Simulation summary

crystal & symmetry & method & remark & ΔEf [eV/atom] \\
\hline
Pb3BiRu2 & C2/m & r2SCAN & - & 0.22 \\
Sc6CuTeSe & P-6 & HSE06 & - & -0.74 \\
Zr8N8TeSe3 & Imm2 & PET-OMAD-S (machine-learned potential) & - & -1.72 \\
Ga8Mg & I4/mmm & WC & doubtful: it includes the strain energy of another functional's geometry & -0.04 \\